With HSE06@PBE, we obtain for Ba4 O6 Pd1 (space group R-3c) a calculated band gap of 2.83 eV.
With GGA-PBE, we obtain for Mo1 N3 Ti1 V1 (space group P3m1) (4.5 GPa) a lattice constant a of 2.936 Å, a lattice constant c of 7.513 Å, a density of 7.011 g/cm³ and a mean distance to the nearest neighbour of 2.083 Å.
With vdW-DF, we obtain for Ga1 Ni2 Ru1 (space group Fm-3m) a lowest optical phonon at the zone centre (negative if imaginary) of 109.6 cm⁻¹.
Calculations on Co3 Mn1 (space group P4/mmm) (biaxially strained by +2% in the (001) plane) with GGA-PBEsol yield a volume of 11.2 Å³/atom.